First-principles data

Crystal & Symmetry & Theory & Calculated smallest direct gap [eV] \\
\hline
VBiCa2O6 & Cmc21 & PBE & 3.09 \\
TlPdZrLi & F-43m & HSE06 & 1.49 \\
Cs2Zr(PO4)2 & P-3m1 & r2SCAN+rVV10 & 4.86 \\
GaCl & Cmcm & PBE & 2.01 \\
ScNaPBr7 & P-1 & HSE06 & 3.99 \\
Cs2GaSbBr6 & Fm-3m & HSE06 & 0.26 \\
cubic cesium lead bromide & Pm-3m & HSE06 & 2.13 \\
AgH2F4 & P21/c & r²SCAN & 1.04 \\